| compound | system | functional | remark | result |
|---|---|---|---|---|
| Rh(cyclo[C(CH2)CHCHCHCH])(chd) adsorbed on Rh(211) | chd: 1,3-cyclohexadiene | RPBE//rev-vdW-DF2 | the same calculation in rev-vdW-DF2 missed its lab check; a bond is so stretched that an adsorbate may be little more than its pieces | formation energy referenced to solid Rh and gas-phase CH4 and H2 13.42 eV |
| CCHCCHCH(C)O on Ru(10-15) | - | rev-vdW-DF2 | this method missed its lab check | formation energy referenced to gas-phase CH4, H2O and H2 5.91 eV |
| Ti(HN(CH3)2)(N(CH3)2)2(NH2)Cp adsorbed on N/Ti-terminated TiN(100) | - | RPBE//rev-vdW-DF2 | the same calculation in rev-vdW-DF2 missed its lab check | formation energy ΔE_f with respect to solid titanium and gaseous CH4, NH3 and H2 13.48 eV |
| substitutional N on the O site in amorphous In-Ga-O (In:Ga = 2:1) | at an O site originally bonded to Ga at 1.85 Å, In at 2.17 Å, In at 2.18 Å, Ga at 2.23 Å, Fermi level at the conduction band minimum, against ½N2 and ½O2 | DD-PBE0 | a learned potential made the glass; not checked against measurements, and a related check on crystals missed; a single hole may be bound too weakly; one site in one model | E_f (q = 0) 4.72 eV |
| N vacancy near the interface of Si3N4 on the polar faces of GaN | GaN(0001)/a-Si3N4, Ga face, interface 1, 3.7 Å into a-Si3N4, site coordinated by 3 Si, Fermi energy at the GaN valence-band edge, vs. N2 molecules | hybrid DFT (HSE06) | one site in one model; includes a wider rearrangement of the stack; not checked against measurements | E_f (q = +1) -1.84 eV |
| AlH(N(CH3)3) adsorbate on Ir(111) | - | rev-vdW-DF2 | this method missed its lab check; a bond is so stretched that an adsorbate may be little more than its pieces | formation energy ΔE_f with respect to solid aluminum and gaseous CH4, NH3 and H2 -0.98 eV |
| CH3N(CH)CH3 on Cu(111) | - | optB88-vdW//rev-vdW-DF2 | the same calculation in rev-vdW-DF2 missed its lab check | formation energy referenced to gas-phase CH4, NH3 and H2 3.43 eV |
| F on O's site in amorphous InGaZnO4 (cooled at 270 K/ps) | at an O site originally bonded to Zn at 1.89 Å, Zn at 1.95 Å, Zn at 2.10 Å, In at 2.17 Å, Fermi level at the conduction band minimum, against ½F2 and ½O2 | HISS | a learned potential made the glass; not checked against measurements; one site in one model | E_f (q = +1) -0.26 eV |
| N_O in amorphous In-Ga-Zn-O (In:Ga:Zn = 1:1:4) | nearest neighbors of the original O atom: Ga (1.84 Å), Zn (1.99 Å), In (2.18 Å), Zn (2.25 Å), E_F = E_C, vs. ½N2 and ½O2 | DFT (r2SCAN) | a learned potential made the glass; not checked against measurements, and a related check on crystals missed; one site in one model | E_f (q = +1) 5.69 eV; E_f (q = -1) 3.97 eV |
| adsorbed Mo(HCl)(NH2)Cl4 on β-phase Mo2N(001) with a mixed Mo–N termination | - | r²SCAN+rVV10//rev-vdW-DF2 | the same calculation in rev-vdW-DF2 missed its lab check; may include the slab's own magnetism; some starts fell apart, so it may be short-lived | formation energy ΔE_f with respect to solid molybdenum and gaseous HCl, NH3 and H2 -5.31 eV |
| SiCl adsorbed on Mo(110) with an Si precoverage of 14.3 nm⁻² | supercell area of 1.12 nm² | RPBE//rev-vdW-DF2 | the same calculation in rev-vdW-DF2 missed its lab check on clean surfaces | formation energy referenced to gas-phase SiH4, HCl and H2 -0.78 eV |
| adsorbed PH2 on Al/Rh-terminated RhAl(110) | - | RPBE//rev-vdW-DF2 | the same calculation in rev-vdW-DF2 missed its lab check | formation energy with PH3(g) and H2(g) as reference states -1.22 eV |